Calculations on S on C's site in 4H-SiC (P63mc) (4H polytype, charge +1, spin 1/2, on the hexagonal site of C, about Cs symmetry) with r2SCAN on HSE06 geometries yield a N↑ − N↓ summed over all C atoms of 0.27 electrons, a N↑ − N↓ summed over all S atoms of 0.02 electrons and a N↑ − N↓ summed over all Si atoms of 0.71 electrons.